DFT results

## Sn<sub>3</sub>GeHfSiN<sub>8</sub> (Pm, monoclinic)
PET-OMat-S (machine-learned potential) results
remark: doubtful: the cell and its end members may not have kept one structure
ΔH<sub>mix</sub> relative to Sn<sub>3</sub>GeSi<sub>2</sub>N<sub>8</sub> (Pm) and Sn<sub>3</sub>GeHf<sub>2</sub>N<sub>8</sub> (Pm): -6.311 meV per atom